Simulation summary

- In2GaPAs2 in P3m1, +1% uniaxial strain along [0001]: PBEsol mean transverse strain -0.223 %
- Sb2B3N5 in R3m, No. 160, uniaxial strain ε = +1% along [0001]: PBEsol mean transverse strain -0.029 %
- Sr3MgPtO6 in R-3c, No. 167, uniaxial strain ε = -0.8% along [1-100]: LDA mean transverse strain 0.216 %
- ScGe2SbSe5 in P3m1, No. 156, uniaxial strain ε = -3% along [1-100]: rev-vdW-DF2 mean transverse strain 0.822 %
- K4ZnAsP in R3m, No. 160, uniaxial strain ε = -1.5% along [11-20]: r2SCAN mean transverse strain 0.327 %
- MgCo6Ge6 in P6/mmm, No. 191, uniaxial strain ε = +1.2% along [11-20]: r2SCAN mean transverse strain -0.246 %
- TaWC2 in R-3m, No. 166, uniaxial strain ε = +1.6% along [1-100]: PBEsol mean transverse strain -0.445 %
- TaWSe3Te in P3m1, No. 156, uniaxial strain ε = +1% along [1-100]: rev-vdW-DF2 mean transverse strain -0.221 %
- 1T-TiTe2 in P-3m1, +2.4% uniaxial strain along [1-100]: PBE+D3(BJ) mean transverse strain -0.581 %
- InAlAs2 in P3m1, +1.2% uniaxial strain along [0001]: PBEsol mean transverse strain -0.254 %
- Ba2LaFe3O9 in P-3m1, No. 164, uniaxial strain ε = -2% along [11-20]: LDA mean transverse strain 0.526 %
- V2AlC MAX phase, uniaxial strain ε = +2% along [0001]: r2SCAN mean transverse strain -0.454 %
- Sr3HfTiO7 in I4mm, No. 107, uniaxial strain ε = -0.75% along [001]: PBEsol mean transverse strain 0.170 %
- InGaZnO4 in R3m, No. 160, uniaxial strain ε = -1% along [0001]: PBEsol mean transverse strain 0.329 %
- L11 NiCu, uniaxial strain ε = +1.5% along [0001]: PBEsol mean transverse strain -0.339 %
- PtS2 in P-3m1, +3% uniaxial strain along [1-100]: PBE+D3(BJ) mean transverse strain -1.185 %
- MnZn3 in P63/mmc, No. 194, uniaxial strain ε = +1% along [1-100]: PBEsol mean transverse strain -0.298 %
- Ba2LaCu3O7 in Pmmm, +1% uniaxial strain along [001]: PBEsol (remark: doubtful) mean transverse strain -0.250 %
- TaVC2 in P-6m2, -1% uniaxial strain along [0001]: PBE mean transverse strain 0.298 %
- ordered HfSn0.25Ge0.25Si0.5O4 in P-4m2, No. 115, uniaxial strain ε = +1.6% along [001]: PBEsol mean transverse strain -0.490 %
- Sr2ZrSnO6 in I4/m, No. 87, uniaxial strain ε = +1.6% along [001]: PBEsol mean transverse strain -0.451 %
- MnFe2Pt4Ni5 in P4mm, No. 99, uniaxial strain ε = -1.5% along [001]: PBEsol mean transverse strain 0.539 %
- Mg2TiGeO6 in R3, No. 146, uniaxial strain ε = +1% along [0001]: LDA mean transverse strain -0.198 %
- ZrSiO4 in I41/amd, No. 141, uniaxial strain ε = -4.5% along [110]: PBE mean transverse strain 1.637 %
- δ-MoN in P63mc, -1% uniaxial strain along [0001]: PBE mean transverse strain 0.320 %
- YNi2Si2 in I4/mmm, +1% uniaxial strain along [001]: PBEsol mean transverse strain -0.347 %
- ScNbCS in R3m, No. 160, uniaxial strain ε = -2.4% along [0001]: r2SCAN mean transverse strain 0.581 %
- TiTaCo8Cu2 in R3m, No. 160, uniaxial strain ε = -3% along [0001]: PBEsol mean transverse strain 0.957 %
- W2MoTaN4 in P3m1, No. 156, uniaxial strain ε = -1.2% along [1-100]: PBEsol mean transverse strain 0.313 %
- Mg3Zn2O5 in R-3m, -3% uniaxial strain along [0001]: PBEsol mean transverse strain 0.711 %
- Re4As6S3 in R3m, +2% uniaxial strain along [11-20]: PBEsol mean transverse strain -0.471 %
- high-temperature LaIr2Si2, uniaxial strain ε = +2% along [001]: PBEsol mean transverse strain -0.630 %